Calculated properties

r2SCAN+U predicts that VP2O6 (space group C2/c) has a shear modulus μ of 55 GPa and a modulus of elasticity of 137 GPa. r2SCAN predicts that Fe3Co9Si4 (space group I4/mmm) has a shear modulus μ of 120 GPa and a modulus of elasticity of 308 GPa. r2SCAN predicts that Li6Ni3In5GaO15 (space group C2/c) has a shear modulus μ of 78 GPa and a modulus of elasticity of 197 GPa. r2SCAN+rVV10 gives NaDyS2 (space group R-3m) a shear modulus μ of 36 GPa and a modulus of elasticity of 87 GPa. r2SCAN+U predicts that WBO4 (space group I41/a) has a shear modulus μ of 186 GPa and a modulus of elasticity of 477 GPa. r2SCAN predicts that Ca2LaAgCu2O6 (space group P4/mmm) has a shear modulus μ of 50 GPa and a modulus of elasticity of 133 GPa. r2SCAN gives GaAl3Te6 (space group Pm) a shear modulus μ of 17 GPa and a modulus of elasticity of 41 GPa. r2SCAN+U gives KCuFe2O4 (space group P-6m2) a shear modulus μ of 56 GPa and a modulus of elasticity of 147 GPa. r2SCAN gives GaAlI4 (space group Pna21) a shear modulus μ of 4 GPa and a modulus of elasticity of 9 GPa. r2SCAN+rVV10 gives TlPb4LaSe6 (space group I4_1/amd) a shear modulus μ of 23 GPa and a modulus of elasticity of 60 GPa. r2SCAN gives Pd5HgS (space group P4/mmm) a shear modulus μ of 41 GPa and a modulus of elasticity of 113 GPa. r2SCAN predicts that Y5Sb4Se (space group I4/m) has a shear modulus μ of 43 GPa and a modulus of elasticity of 106 GPa. r2SCAN+U gives ordered Sr0.5Ca0.5V2O4 (space group C2) a shear modulus μ of 101 GPa and a modulus of elasticity of 255 GPa. PBEsol predicts that CaSc4B4ON2 (space group P-3m1) has a shear modulus μ of 145 GPa and a modulus of elasticity of 342 GPa. r2SCAN+rVV10 predicts that ordered PtSn0.25Ge0.75Te (space group R3) has a shear modulus μ of 71 GPa and a modulus of elasticity of 179 GPa. r2SCAN predicts that CuInS2 (space group Pmc21) has a shear modulus μ of 27 GPa and a modulus of elasticity of 72 GPa.